Calculated properties

| Formula | System | Method | Remark | Isotropic hyperfine parameter a(⁶⁹Ga) [MHz] | Anisotropic part (A∥ − a_iso)/2 of the ⁶⁹Ga hyperfine interaction [MHz] |
|---|---|---|---|---|---|
| hexagonal gallium nitride | (V_N–V_Ga) defect complex, charge +1, spin 1/2, about C1 symmetry, nucleus: Ga with 4 N at 1.93 to 1.96 Å, 1.93 Å from the atom with the most spin | PBEsol on HSE06 geometries | the isotropic part lacks core polarization | -75.7 | 1.41 |